Calculated properties

Compound & Space group & Functional & Remark & Energy of formation [eV per atom] & experiment \\
\hline
Ti3Ag & Pm-3m & SevenNet-l3i5 (machine-learned potential) & - & 0.05 & - \\
ZnSnN2 & R3m & PBE & - & 0.16 & - \\
CdSiAs2 & R3m & LDA & doubtful: it includes the strain energy of another functional's geometry & 0.10 & CdSiAs2 (I-42d): formation enthalpy = -74.5 kJ/mol, or -0.193 eV/atom \\
bismuth iron nickel sulfide (Bi3Fe2NiS8) & R3m, No. 160 & PET-OMat-S (machine-learned potential) & - & -0.19 & - \\
BiSbSTe2 & R3m, No. 160 & r²SCAN+D4 & doubtful: it includes the strain energy of another functional's geometry & -0.20 & - \\
Na4Zn2SnGeO8 & P-1, No. 2 & MACE-MPA-0+D3(BJ) (machine-learned potential) & - & -1.84 & - \\
NbWS2Te2 & Cm, No. 8 & r²SCAN+rVV10 & doubtful: it includes the strain energy of another functional's geometry & -0.67 & - \\
In2GaP2Sb & P3m1, No. 156 & PET-MAD-S 1.6 (machine-learned potential) & - & -0.24 & - \\